According to transition-state theory with Eckart tunneling on CCSD(T)//ωB97X-D3(BJ), the bimolecular gas-phase exchange MoO2I2 + SiCl4 → MoO2ClI + SiCl3I (remark: not checked against measurements; its basis overbinds saddles with such heavy atoms, so the barrier is probably too low) has a log10 k at 100 °C (high-pressure limit, k in cm³ molecule⁻¹ s⁻¹) of -33.6, a log10 k at 200 °C (high-pressure limit, k in cm³ molecule⁻¹ s⁻¹) of -29.7, a log10 k at 300 °C (high-pressure limit, k in cm³ molecule⁻¹ s⁻¹) of -27.2 and a log10 k at 400 °C (high-pressure limit, k in cm³ molecule⁻¹ s⁻¹) of -25.3.
According to DD-r²SCAN + one-dimensional multiphonon theory with HSE06 coupling, F on O's site next to interstitial H in HfZrO4 [Pc] (on the O site with 1 Hf + 2 Zr neighbours at a mean 2.11 Å, net spin 1 μB at charge +1 and 0 μB at charge 0, in a metastable form at charge +1) (remark: one charge is never the lowest (negative U); the host also self-traps holes; depends on where the coupling is taken; such values missed their lab check badly, and real capture can be far faster) has a hole capture cross section by direct multiphonon emission at room temperature for the defect in charge state 0 of 7.5e-16 cm².
According to HSE06, Mg on Ge's site in alpha-quartz GeO2 [P3121] (charge -1, spin 1/2, about C2 symmetry, nucleus: Mg with 4 O at 1.87 to 1.97 Å, part of the defect, 1.96 Å from the atom with the most spin) (remark: the isotropic part lacks core polarization) has an A_iso(²⁵Mg) of 4.24 MHz and a ²⁵Mg axial hyperfine parameter b (A∥ = a + 2b) of 0.13 MHz.
At the optB88-vdW//rev-vdW-DF2 level, the reaction SiCH3* → CH3* + Si* on Si-terminated IrSi(011) (axes b < a < c) precovered with 12.7 Si per nm² (surface cell area 1.57 nm²) (remark: not checked against measurements; the surface itself rearranges) shows a reaction energy at infinite separation of the adsorbed species of -0.26 eV.
According to DD-PBE0 on HSE06 geometries, the magnesium–magnesium complex (Mg_Al–Mg_Al) in α-alumina [R-3c] (charge -1, spin 1/2, about C1 symmetry, nucleus: Mg with 6 O at 1.91 to 2.29 Å, part of the defect, 2.29 Å from the atom with the most spin) has a ²⁵Mg quadrupolar coupling constant CQ of 9.26 MHz and an integrated spin magnetization in the atom's Voronoi volume of 0.004 electrons.
At the HSE06 ΔSCF level, an N atom (bonded to 2 Al at 1.87 to 1.89 Å and 2 Ga at 1.95 to 1.99 Å; 3.3 Å from the defect's centre; 4.1 Å into the Al0.25Ga0.75N from the interface at the Ga face (0001) of Al0.25Ga0.75N) at an N vacancy (charge -1; 4.0 Å into the Al0.25Ga0.75N from the interface at the Ga face (0001) of Al0.25Ga0.75N) in a stack of Al2O3 layer on the (0001) surface of Al0.25Ga0.75N (remark: atoms' shifts narrowly missed their lab check; one small model of the interface; the glass has partly ordered) shows a N 1s core-level shift relative to the same atom in the defect-free structure of -0.78 eV.
According to r²SCAN, an O atom (bonded to 1 In, 2 Ga and 1 Zn at 1.85 to 2.21 Å) in amorphous In-Ga-Zn oxide (In:Ga:Zn = 3:2:1) (defect-free, quenched sample 6) (remark: such values missed their lab check; a learned potential made the glass) has a nuclear quadrupole coupling constant C_Q of ¹⁷O of 2.71 MHz and a quadrupole asymmetry parameter η of 0.86.
At the rev-vdW-DF2 level, the band of the O-H stretch of weakly hydrogen-bonded OH bonded to Si (the higher in wavenumber of 2 such; 3 modes per cell) at the reacting site before the step Al-O-H* + HfCl4 → Al-O-HfCl3* + HCl (earlier: AlMe3 monomer binds at O-H and loses Me as CH4, then H2O replaces the grafted group's Me with OH, releasing CH4 (twice)) on α-cristobalite SiO2(101) with 4.9 single silanols per nm² (1.6 nm² cell) (remark: such values missed their lab check in r2SCAN+rVV10) shows an intensity-weighted mean harmonic frequency of 3634 1/cm.